Q: What does PBE+D3(BJ) give for a neutral Cd vacancy in Cu2CdO4 (I41/amd) (28-atom cell, from the pure elements) (remark: doubtful: it includes the strain energy of another functional's geometry)?
A: The defect formation energy is 4.5 eV.

Q: What does PBE give for a neutral Zr-site vacancy (next to 5 C and 1 N) in Zr2CN (P4/mmm) (48 atoms per supercell, pure elements as reference)?
A: The defect formation energy is 7.1 eV.

Q: What does PET-OMAD-S (machine-learned potential) give for a neutral Hf-site vacancy in HfSiTe (P4/nmm) (24 atoms per supercell, pure elements as reference) (remark: doubtful: it includes the strain energy of another functional's geometry)?
A: The defect formation energy is 4.3 eV.

Task: estimate the r2SCAN+rVV10 result for a neutral Nb-site vacancy (next to 5 C) in NbTiCN (P-6m2) (36 atoms per supercell, pure elements as reference).
Answer: defect formation energy 4.7 eV